DFT results

PBEsol ΔSCF on r2SCAN+rVV10 geometries gives a C atom (in C6H18N3Zr; bonded to 3 H and N; C-N 1.45 Å) of reacted ZrCp(NMe2)3 (split into C6H18N3Zr (on Al and O) and C5H5 (on Al)) on Al$_{2}$O$_{3}$(0001) (α phase, clean surface) (0.73 nm⁻² coverage) (remark: not checked against measurements; other products may be lower) a ΔBE(C 1s) relative to C bound to 3 H and N in CpZr(NMe2)3 vapor of -0.75 eV.
a mean-field microkinetic model on rev-vdW-DF2 (worse than guessing on published processes) predicts that thermal ALD of Mo on Mo(110) from Mo(PF3)6, then HCOOH (doses: 10 Pa for 2 s then 100 Pa for 10 s, with 5 s purges) (remark: this model missed its lab check; saturation is unsure, as dense layers rebuild the surface; no growth of Mo, with solid MoC favoured; that may be false, as this functional puts deposition too far uphill) has a net per-cycle Mo growth at 200 °C of 0.00 atoms/nm².
r2SCAN-D4//ωB97X-D3(BJ) gives the gas-phase formation of Ir(CH$_{3}$O)(CO)$_{4}$ and H$_{2}$ from IrH(CO)$_{4}$ and CH$_{3}$OH by protonolysis (remark: the same calculation in ωB97M-V missed its lab check on transition metals' reaction enthalpies) a ΔH$_{rxn}$ at 298 K of 93.3 kJ/mol.
r2SCAN with semicore states gives an In atom (bonded to 6 O at 2.07 to 2.47 Å) in a-InGaZnO (In:Ga:Zn = 1:2:1) (defect-free, melt-quenched sample 3) (remark: such values missed their lab check, which had only other elements; a learned potential made the glass; the sign means little, as η is near 1) a C_Q (e²qQ/h) of ¹¹⁵In of 261 MHz.